DFT results

free pair of neutral antimony and lutetium atoms, lowest electronic state found, the interaction energy over the bare nuclei's repulsion | scalar-relativistic r²SCAN (remark: not checked against measurements) | screening function at r = 0.9 Å 0.00745 | screening function at r = 1 Å 0.00527 | screening function at r = 1.1 Å 0.00380 | screening function at r = 1.2 Å 0.00274 | screening function at r = 1.3 Å 0.00197 | screening function at r = 1.4 Å 0.00142
free pair of neutral phosphorus and platinum atoms, lowest electronic state found, the interaction energy over the bare nuclei's repulsion | scalar-relativistic r²SCAN (remark: not checked against measurements; lacks spin-orbit coupling, which matters here) | screening function at r = 1.6 Å 0.000135 | screening function at r = 1.8 Å -0.000339 | screening function at r = 2 Å -0.000506
free pair of neutral calcium and mercury atoms, lowest electronic state found, the interaction energy over the bare nuclei's repulsion | scalar-relativistic r²SCAN (remark: not checked against measurements) | screening function at r = 0.3 Å 0.119 | screening function at r = 0.35 Å 0.0932 | screening function at r = 0.4 Å 0.0735 | screening function at r = 0.45 Å 0.0585 | screening function at r = 0.5 Å 0.0473 | screening function at r = 0.6 Å 0.0321
an isolated pair of neutral Ru and Pb atoms, lowest electronic state found, the interaction energy over the bare nuclei's repulsion | scalar-relativistic r²SCAN (remark: not checked against measurements; lacks spin-orbit coupling, which matters here) | screening function at r = 1.1 Å 0.00413 | screening function at r = 1.2 Å 0.00296 | screening function at r = 1.3 Å 0.00211 | screening function at r = 1.4 Å 0.00148 | screening function at r = 1.5 Å 0.00102 | screening function at r = 1.6 Å 0.000693
free pair of neutral chlorine and hafnium atoms, lowest electronic state found, the interaction energy over the bare nuclei's repulsion | scalar-relativistic r²SCAN (remark: not checked against measurements; lacks spin-orbit coupling, which matters here) | screening function at r = 1.6 Å 0.000525 | screening function at r = 1.8 Å -0.000125 | screening function at r = 2 Å -0.000470
free pair of neutral yttrium and tin atoms, lowest electronic state found, the interaction energy over the bare nuclei's repulsion | scalar-relativistic r²SCAN (remark: not checked against measurements) | screening function at r = 1.3 Å 0.00333 | screening function at r = 1.4 Å 0.00245 | screening function at r = 1.5 Å 0.00179 | screening function at r = 1.6 Å 0.00128 | screening function at r = 1.8 Å 0.000611 | screening function at r = 2 Å 0.000233
free pair of neutral arsenic and xenon atoms, lowest electronic state found, the interaction energy over the bare nuclei's repulsion | scalar-relativistic r²SCAN (remark: not checked against measurements) | screening function at r = 1.3 Å 0.00346 | screening function at r = 1.4 Å 0.00259 | screening function at r = 1.5 Å 0.00192 | screening function at r = 1.6 Å 0.00142 | screening function at r = 1.8 Å 0.000769 | screening function at r = 2 Å 0.000420
an isolated pair of neutral Li and Ag atoms, lowest electronic state found, the interaction energy over the bare nuclei's repulsion | scalar-relativistic r²SCAN (remark: not checked against measurements) | screening function at r = 1.4 Å 0.00265 | screening function at r = 1.5 Å 0.00150 | screening function at r = 1.6 Å 0.000603 | screening function at r = 1.8 Å -0.000653 | screening function at r = 2 Å -0.00143
an isolated pair of neutral Zr and Rh atoms, lowest electronic state found, the interaction energy over the bare nuclei's repulsion | scalar-relativistic r²SCAN (remark: not checked against measurements) | screening function at r = 0.3 Å 0.124 | screening function at r = 0.35 Å 0.0984 | screening function at r = 0.4 Å 0.0794 | screening function at r = 0.45 Å 0.0627 | screening function at r = 0.5 Å 0.0503 | screening function at r = 0.6 Å 0.0341
an isolated pair of neutral Cr and Ir atoms, lowest electronic state found, the interaction energy over the bare nuclei's repulsion | scalar-relativistic r²SCAN (remark: not checked against measurements) | screening function at r = 0.3 Å 0.115 | screening function at r = 0.35 Å 0.0894 | screening function at r = 0.4 Å 0.0694 | screening function at r = 0.45 Å 0.0546 | screening function at r = 0.5 Å 0.0437 | screening function at r = 0.6 Å 0.0286
free pair of neutral iron and platinum atoms, lowest electronic state found, the interaction energy over the bare nuclei's repulsion | scalar-relativistic r²SCAN (remark: not checked against measurements; lacks spin-orbit coupling, which matters here) | screening function at r = 1 Å 0.00495 | screening function at r = 1.1 Å 0.00329 | screening function at r = 1.2 Å 0.00218 | screening function at r = 1.3 Å 0.00142 | screening function at r = 1.4 Å 0.000886 | screening function at r = 1.5 Å 0.000501
an isolated pair of neutral Mn and Xe atoms, lowest electronic state found, the interaction energy over the bare nuclei's repulsion | scalar-relativistic r²SCAN (remark: not checked against measurements) | screening function at r = 1.3 Å 0.00341 | screening function at r = 1.4 Å 0.00250 | screening function at r = 1.5 Å 0.00185 | screening function at r = 1.6 Å 0.00138 | screening function at r = 1.8 Å 0.000779 | screening function at r = 2 Å 0.000433
free pair of neutral beryllium and silicon atoms, lowest electronic state found, the interaction energy over the bare nuclei's repulsion | scalar-relativistic r²SCAN (remark: not checked against measurements) | screening function at r = 0.05 Å 0.714 | screening function at r = 0.07 Å 0.639 | screening function at r = 0.1 Å 0.545 | screening function at r = 0.125 Å 0.479 | screening function at r = 0.15 Å 0.424 | screening function at r = 0.2 Å 0.343
free pair of neutral nitrogen and bismuth atoms, lowest electronic state found, the interaction energy over the bare nuclei's repulsion | scalar-relativistic r²SCAN (remark: not checked against measurements) | screening function at r = 0.2 Å 0.219 | screening function at r = 0.25 Å 0.171 | screening function at r = 0.3 Å 0.134 | screening function at r = 0.35 Å 0.106 | screening function at r = 0.4 Å 0.0850 | screening function at r = 0.45 Å 0.0693
free pair of neutral titanium and cobalt atoms, lowest electronic state found, the interaction energy over the bare nuclei's repulsion | scalar-relativistic r²SCAN (remark: not checked against measurements) | screening function at r = 0.2 Å 0.257 | screening function at r = 0.25 Å 0.196 | screening function at r = 0.3 Å 0.150 | screening function at r = 0.35 Å 0.118 | screening function at r = 0.4 Å 0.0952 | screening function at r = 0.45 Å 0.0781
an isolated pair of neutral Ca and Sn atoms, lowest electronic state found, the interaction energy over the bare nuclei's repulsion | scalar-relativistic r²SCAN (remark: not checked against measurements) | screening function at r = 2 Å 0.000487 | screening function at r = 2.2 Å 0.000165 | screening function at r = 2.4 Å -7.13e-05 | screening function at r = 2.6 Å -0.000233
free pair of neutral scandium and zirconium atoms, lowest electronic state found, the interaction energy over the bare nuclei's repulsion | scalar-relativistic r²SCAN (remark: not checked against measurements) | screening function at r = 0.6 Å 0.0421 | screening function at r = 0.7 Å 0.0298 | screening function at r = 0.8 Å 0.0208
free pair of neutral yttrium and tantalum atoms, lowest electronic state found, the interaction energy over the bare nuclei's repulsion | scalar-relativistic r²SCAN (remark: not checked against measurements) | screening function at r = 0.8 Å 0.0114 | screening function at r = 0.9 Å 0.00784 | screening function at r = 1 Å 0.00539
free pair of neutral lithium and zirconium atoms, lowest electronic state found, the interaction energy over the bare nuclei's repulsion | scalar-relativistic r²SCAN (remark: not checked against measurements; r2SCAN's free Zr atom has a configuration that isn't the lowest in CCSD(T)) | screening function at r = 2 Å 0.000443 | screening function at r = 2.2 Å -0.000169 | screening function at r = 2.4 Å -0.000694
an isolated pair of neutral Na and Pt atoms, lowest electronic state found, the interaction energy over the bare nuclei's repulsion | scalar-relativistic r²SCAN (remark: not checked against measurements; lacks spin-orbit coupling, which matters here) | screening function at r = 0.9 Å 0.0115 | screening function at r = 1 Å 0.00800 | screening function at r = 1.1 Å 0.00555 | screening function at r = 1.2 Å 0.00382 | screening function at r = 1.3 Å 0.00258 | screening function at r = 1.4 Å 0.00171
free pair of neutral calcium and titanium atoms, lowest electronic state found, the interaction energy over the bare nuclei's repulsion | scalar-relativistic r²SCAN (remark: not checked against measurements; r2SCAN's free Ti atom has a configuration that isn't the lowest in CCSD(T)) | screening function at r = 2.4 Å -0.000147
free pair of neutral beryllium and strontium atoms, lowest electronic state found, the interaction energy over the bare nuclei's repulsion | scalar-relativistic r²SCAN (remark: not checked against measurements) | screening function at r = 0.1 Å 0.480 | screening function at r = 0.125 Å 0.414 | screening function at r = 0.15 Å 0.359 | screening function at r = 0.2 Å 0.277 | screening function at r = 0.25 Å 0.222 | screening function at r = 0.3 Å 0.185
free pair of neutral zirconium and tin atoms, lowest electronic state found, the interaction energy over the bare nuclei's repulsion | scalar-relativistic r²SCAN (remark: not checked against measurements) | screening function at r = 0.7 Å 0.0241 | screening function at r = 0.8 Å 0.0164 | screening function at r = 0.9 Å 0.0114 | screening function at r = 1 Å 0.00814
an isolated pair of neutral Be and Y atoms, lowest electronic state found, the interaction energy over the bare nuclei's repulsion | scalar-relativistic r²SCAN (remark: not checked against measurements) | screening function at r = 2.4 Å -0.000843